La2 Sb3 V5 in Amm2, #38; r2SCAN+rVV10; average volume per atom: 23.0 A^3/atom